Formula; System; Functional; Remark; Most stable defect charge state with the Fermi energy at the valence-band maximum of In0.5Ga0.5As [e]; Stable charge q at the In0.5Ga0.5As conduction-band edge Fermi level position [e]
As on Ga's site near the interface of Al2O3 on In0.5Ga0.5As(110); 5.0 Å into the In0.5Ga0.5As from interface 2, the lower (110) face of In0.5Ga0.5As against Al2O3, at a site bonded to 4 As; HISS; "one site in one model; shallow levels aren't counted"; 2; 0.00